{"compound": "hexagonal La2O3", "space_group": "P-3m1", "system": "Mn on La's site, charge -1, spin 5/2, about C3v symmetry, nucleus: La with 7 O at 2.33 to 2.79 Å, 3.42 Å from the atom with the most spin, mean of 3 alike", "method": "r²SCAN on HSE06 geometries", "remark": "hardly checked against measurements for such a metal; the isotropic part lacks core polarization", "isotropic ¹³⁹La hyperfine coupling a [MHz]": 1.50, "axial ¹³⁹La hyperfine coupling b (A∥ = a + 2b) [MHz]": 0.23}
{"compound": "monoclinic hafnia", "space_group": "P2₁/c, #14", "system": "(La(Hf)–W(Hf)) defect complex, charge -1, spin 1, about C1 symmetry, nucleus: La with 7 O at 2.24 to 2.45 Å, part of the defect, 3.36 Å from the atom with the most spin", "method": "hybrid DFT (HSE06)", "remark": "hardly checked against measurements for such a metal; the isotropic part lacks core polarization", "isotropic ¹³⁹La hyperfine coupling a [MHz]": 4.72, "axial ¹³⁹La hyperfine coupling b (A∥ = a + 2b) [MHz]": 0.56}
{"compound": "alpha-aluminum oxide", "system": "(La(Al)–Zr(Al)) defect complex, charge 0, spin 1/2, about C3 symmetry, nucleus: La with 9 O at 2.15 to 2.95 Å, part of the defect, 3.04 Å from the atom with the most spin", "method": "PBEsol on HSE06 geometries", "remark": "hardly checked against measurements for such a metal; the isotropic part lacks core polarization", "isotropic ¹³⁹La hyperfine coupling a [MHz]": 7.59, "axial ¹³⁹La hyperfine coupling b (A∥ = a + 2b) [MHz]": 6.47}